Calculated properties

compound & system & theory & remark & mean ICOHP of the intact Ru–Ru back bonds before modification, for surface Ru bonded to 1 S of the added atoms [eV] & back-bond strength as mean ICOHP after modification, intact Ru–Ru bonds of surface Ru bonded to 1 added S [eV] \\
\hline
initially unpassivated ruthenium (10-10) surface with sulfur adsorbed to an areal density of 8.7 atoms/nm² & 0.92 nm² cell & r2SCAN+rVV10 & from a provisional projection; r2SCAN+rVV10's magnetism here may be an artefact & -1.56 & -1.49 \\